Relaxed structures from a DFT study of Y on Hf's site next to interstitial H in HfZrO4 (Pc); polar orthorhombic phase, Hf and Zr in alternate (001) planes

They can include metastable forms, forms that only their symmetry keeps from distorting, and reference structures, such as a clean host or a free molecule. Many lattices were held, and may come from another functional. Learned potentials proposed many of the starting structures, and made any amorphous part.

A supercell with the defect (1 H, 23 Hf, 96 O, 1 Y and 24 Zr atoms, charge -1, net moment 1 μB), relaxed in HSE06:
145
Lattice="-5.2731 -10.1022 5.0861 -5.25 5.0511 -10.1482 5.2808 -5.0511 -10.1641" pbc="T T T"
Zr -0.143 -1.21 -17.749
O -1.344 -4.813 -16.499
O -1.386 0.19 -16.466
O -0.694 -2.18 -15.9
Hf -2.36 -6.072 -15.194
Hf 0.246 -3.852 -15.238
Hf -2.428 -1.167 -15.211
O -3.799 -5.196 -13.957
O -1.165 -4.811 -13.966
O -3.809 -0.167 -13.958
O -1.178 0.194 -13.954
O -1.884 -7.175 -13.444
O -4.55 -2.862 -13.418
O 0.721 -2.863 -13.424
O -1.929 -2.15 -13.395
O -4.534 -7.904 -13.287
Zr -2.791 -8.953 -12.746
Zr -5.404 -6.241 -12.666
Zr -0.149 -6.247 -12.687
Zr 2.487 -3.865 -12.689
Zr -2.774 -3.841 -12.66
Zr -0.137 -1.171 -12.693
Zr -2.773 1.201 -12.665
O 3.787 -4.956 -11.458
O -4.022 -10.294 -11.382
O -1.357 -9.927 -11.424
O -4.035 -5.221 -11.402
O 1.206 -5.226 -11.409
O -1.408 -4.867 -11.412
O -4.024 -0.184 -11.403
O -1.388 0.19 -11.405
O -0.704 -7.242 -10.863
O -3.345 -2.851 -10.856
O 1.926 -2.857 -10.873
O -5.971 -2.202 -10.873
O -0.709 -2.196 -10.879
O -3.339 -7.903 -10.809
O -5.983 -7.239 -10.849
O -3.339 2.184 -10.836
Hf -2.437 -11.253 -10.166
Hf -5.057 -8.923 -10.153
Hf 0.184 -8.943 -10.175
Hf 0.182 -3.878 -10.155
Hf 2.792 -6.251 -10.147
Hf -2.446 -6.236 -10.148
Hf -5.072 -3.875 -10.143
Hf -2.43 -1.169 -10.148
Hf -5.069 1.174 -10.123
O -3.824 -10.282 -8.878
O -1.206 -9.91 -8.905
O 1.395 -5.259 -8.892
O -3.83 -5.235 -8.885
O -6.462 -4.877 -8.896
O -1.201 -4.86 -8.885
O -3.814 -0.208 -8.886
O -6.458 0.145 -8.886
O -1.179 0.169 -8.895
O 3.95 -4.952 -8.828
O -1.923 -12.284 -8.377
O 3.34 -7.291 -8.364
O 0.715 -2.88 -8.354
O -4.57 -7.925 -8.321
O 0.695 -7.937 -8.349
O -7.201 -7.213 -8.331
O -1.93 -7.207 -8.323
O -4.555 -2.884 -8.334
O -7.171 -2.194 -8.344
O -1.918 -2.182 -8.349
O -4.588 2.094 -8.283
Zr -8.027 -3.921 -7.69
Zr -0.171 -11.286 -7.626
Zr -2.787 -8.906 -7.617
Zr 2.471 -8.931 -7.631
Zr -5.413 -6.239 -7.593
Zr -0.153 -6.236 -7.612
Zr -2.776 -3.871 -7.61
Zr 2.478 -3.893 -7.627
Zr -5.398 -1.191 -7.597
Zr -0.138 -1.189 -7.619
Zr -2.776 1.179 -7.615
O -9.219 -5.263 -6.379
O -4.032 -10.276 -6.33
O 1.258 -10.296 -6.334
O -1.395 -9.848 -6.349
O -4.03 -5.232 -6.33
O 1.231 -5.235 -6.334
O -1.399 -4.862 -6.331
O -6.648 -4.813 -6.335
O -4.009 -0.192 -6.325
O -1.391 0.181 -6.336
O -0.752 -12.194 -5.881
O -3.352 -7.896 -5.789
O 1.925 -7.907 -5.796
O -5.991 -7.237 -5.796
O -0.701 -7.227 -5.775
O -3.336 -2.858 -5.791
O 1.914 -2.86 -5.807
O -8.49 -2.792 -5.809
O -0.708 -2.196 -5.801
O -5.943 -2.145 -5.757
O -3.332 2.198 -5.793
Hf -2.434 -11.26 -5.091
Hf -5.08 -8.913 -5.067
Hf 0.189 -8.918 -5.079
Hf -7.729 -6.187 -5.052
Hf -2.441 -6.225 -5.069
Hf -5.067 -3.862 -5.065
Hf 0.189 -3.873 -5.07
H -8.085 -3.404 -5.1
Hf -2.434 -1.175 -5.068
Y 0.089 -13.992 -5.022
O -3.826 -10.282 -3.813
O -1.195 -9.922 -3.821
O -3.81 -5.224 -3.814
O -6.42 -4.921 -3.812
O -1.185 -4.874 -3.812
O -3.82 -0.179 -3.805
O -1.186 0.178 -3.813
O -9.165 -5.435 -3.722
O -1.911 -12.311 -3.311
O -4.551 -7.931 -3.27
O -7.18 -7.259 -3.257
O -1.93 -7.225 -3.264
O -4.553 -2.881 -3.256
O 0.703 -2.871 -3.264
O -1.919 -2.194 -3.283
Zr -2.783 -8.923 -2.536
Zr -5.412 -6.248 -2.522
Zr -0.15 -6.229 -2.531
Zr -2.776 -3.873 -2.534
Zr -0.153 -1.183 -2.513
O -4.044 -10.285 -1.273
O -1.419 -9.92 -1.258
O -4.023 -5.252 -1.26
O -1.404 -4.87 -1.255
O -3.351 -7.921 -0.705
O -5.982 -7.249 -0.704
O -3.365 -2.874 -0.724
O -0.719 -2.204 -0.7
Hf -2.458 -11.296 -0.011
Hf -5.093 -8.931 0.003
Hf -2.447 -6.233 0.006
O -3.848 -10.296 1.222
O -3.844 -5.238 1.254
O -4.554 -7.937 1.831
